crystal; space group; case; method; result
cubic Mg3As2; Ia-3; V_Mg defect, in the growth environment that most promotes this defect; r2SCAN with HSE06 band edges; "defect formation energy of the -1 charge state for E_F at the valence band edge 2.97 eV; defect formation energy of the -2 charge state for E_F at the valence band edge 3.89 eV"
Ga2AlSb3; I-4m2; Al vacancy, in the growth that favours it most; r2SCAN+rVV10 with HSE06 band edges; "defect formation energy of the -2 charge state for E_F at the valence band edge 2.75 eV; defect formation energy of the -3 charge state for E_F at the valence band edge 3.44 eV"